Formula & Symmetry & Method & Result \\
\hline
InNa$_3$O$_8$V$_2$ & C2/m & r2SCAN shifted to the HSE06 gap & energy at which direct absorption first reaches 1 per micrometre 5.08 eV; calculated energy difference ΔE (absorption onset minus band gap) 0.19 eV; energy at which direct absorption first reaches 10 per micrometre 5.31 eV; optical absorption coefficient for vertical transitions at a wavelength of 589 nm 0.00 per μm; ideal solar cell efficiency η (thickness L = 0.5 μm, direct absorption) 0.0 % \\
AuGeSr & Pmmm & r2SCAN & Au 5d electron count per atom (filled states) 9.7; DOS-weighted average of E − E$_F$ over occupied Au 5d states -4.69 eV; Ge 4s electron count per atom (filled states) 1.6; DOS-weighted average of E − E$_F$ over occupied Ge 4s states -8.36 eV; Ge 4p electron count per atom (filled states) 3.4; DOS-weighted average of E − E$_F$ over occupied Ge 4p states -2.46 eV \\
HfMn$_8$Ta$_3$ & P3m1 & r2SCAN & magnetic polarization J 0.35 T; spin polarization of the density of states at the Fermi level 22 % \\
Fe$_{13}$Ni$_3$ & Amm2 & r2SCAN & ⟨V$_{Bader}$⟩(Fe) 11.5 Å³; ⟨V$_{Bader}$⟩(Ni) 12.2 Å³ \\
Ce4TiO4Se4 & C2/m & r2SCAN & density of states at the Fermi level 0.78 per eV per atom \\
CrTe$_6$V$_2$ & C2/m & r2SCAN+rVV10 & ΔE$_f$ -0.41 eV atom⁻¹ \\
PdRhSn$_2$Sr & P4/nmm & r2SCAN & CIELAB lightness L* 82; CIELAB a* 2; CIELAB b* 10; chroma C* 11 \\
Ba2TmSbO6 & Fm-3m & r2SCAN & electron effective mass m$_n$* (density of states) 0.40 m0; 300 K effective density of conduction-band states N$_C$ 6.2e+18 cm^-3; energy of the next conduction band above the lowest one 0.77 eV; hole effective mass m$_p$* 2.2 m0; valence band DOS mass 7.1 m0; valence band effective density of states N$_v$ at 300 K 4.7e+20 cm^-3 \\
Ir$_4$MgSc$_5$ & P4/mmm & r2SCAN & second-order elastic constant C$_{11}$ 182 GPa; second-order elastic constant C$_{12}$ 108 GPa; second-order elastic constant C$_{13}$ 88.4 GPa; second-order elastic constant C$_{33}$ 97.4 GPa; second-order elastic constant C$_{44}$ 78.7 GPa; second-order elastic constant C$_{66}$ 65.2 GPa \\
LiMnO$_4$V & Cmcm & r2SCAN+U & second-order elastic constant C$_{11}$ 195 GPa; second-order elastic constant C$_{12}$ 54.9 GPa; second-order elastic constant C$_{13}$ 53.9 GPa; second-order elastic constant C$_{22}$ 179 GPa; second-order elastic constant C$_{23}$ 72.3 GPa; second-order elastic constant C$_{33}$ 166 GPa \\
C$_2$H$_5$N$_3$S$_2$ & P2$_1$ & r2SCAN+rVV10 & C 2p electron count per atom (filled states) 1.9; occupied C 2p band centre relative to the VBM -6.48 eV; H 1s electron count per atom (filled states) 0.5; occupied H 1s band centre relative to the VBM -8.62 eV; N 2p electron count per atom (filled states) 3.7; occupied N 2p band centre relative to the VBM -6.47 eV \\
NaNbO$_6$Sr$_3$ & R$\bar{3}$c & HSE06 & calculated E$_g$^dir 4.95 eV; calculated energy gap including spin-orbit interaction 4.93 eV \\